Calculated properties

crystal & case & functional & remark & result \\
\hline
Si2H6* decomposition to SiH3SiH2* and H* on the (111) face of iridium carrying 3.1 acetylacetonate groups per square nanometer & 1.61 nm² cell, acac: acetylacetonate & rev-vdW-DF2 & this method missed its lab check on clean surfaces' barriers; it may split as it lands; the layer has a lower arrangement that the search missed; the barrier may be too high, as the path starts above the reactants' lowest state; the layer rearranges into a higher form than its reference, and a lower one may exist; the search may have missed a lower arrangement of the layer; the saddle is mainly another motion than the bond's breaking & activation barrier from the adsorbed reactant 0.59 eV \\
adsorbed CHCCHCO on Rh(111) & - & optB88-vdW//rev-vdW-DF2 & the same calculation in rev-vdW-DF2 missed its lab check on binding energies & harmonic free energy of adsorption at 10 Pa (200 °C) -2.37 eV; harmonic free energy of adsorption at 10 Pa (300 °C) -2.05 eV; harmonic free energy of adsorption at 10 Pa (400 °C) -1.73 eV \\